Calculated properties

Q: What does transition-state theory on HSE06-D3(BJ)//r2SCAN+rVV10 (no better than guessing on published processes) give for the initial uptake of MoO2Cl2 after the inhibitor butylphosphonic acid (100 Pa; a full layer wherever it stays) on a-MoO3 (4.1 OH/nm², model of Mo native oxide) vs. a-HfO2 (6.7 OH/nm²) (gas-phase precursor at a pressure of 10 Pa) (remark: r2SCAN+rVV10 missed its lab check on sticking probabilities; first steps on ideal surfaces, not a film's selectivity; one patch of a glass that a learned potential made; the limits are for a further step that takes 1 s or no time; this approach missed its lab check on selectivity; uptake on HfO2 is rough; uptake on oxidised Mo is rough)?
A: The lower bound of log10 of the oxidized-Mo-to-HfO2 uptake-rate ratio at 250 °C is 0.8, the lower bound of log10 of the oxidized-Mo-to-HfO2 uptake-rate ratio at 400 °C is 0.6, the lower bound of log10 of the oxidized-Mo-to-HfO2 uptake-rate ratio at 550 °C is 0.4, the upper estimate of the log10 relative uptake rate, surface-oxidized Mo versus HfO2, at 250 °C is 2.9, the upper estimate of the log10 relative uptake rate, surface-oxidized Mo versus HfO2, at 400 °C is 2.1 and the upper estimate of the log10 relative uptake rate, surface-oxidized Mo versus HfO2, at 550 °C is 1.7.